Computed values

* MoFeIr2 in P4/mmm, No. 123: MACE-MPA-0 (machine-learned potential) Hill shear modulus 177.3 GPa, isotropic Young's modulus in the Voigt–Reuss–Hill (VRH) scheme 441.7 GPa, elastic tensor component C11 471.8 GPa, elastic tensor component C12 201.8 GPa, elastic tensor component C13 191.3 GPa, elastic tensor component C33 495.7 GPa
* Y5SiSe4 in I4/m, No. 87: MACE-MPA-0 (machine-learned potential) Hill shear modulus 42.91 GPa, isotropic Young's modulus in the Voigt–Reuss–Hill (VRH) scheme 107.0 GPa, elastic tensor component C11 142.5 GPa, elastic tensor component C12 37.27 GPa, elastic tensor component C13 21.36 GPa, elastic tensor component C33 192.1 GPa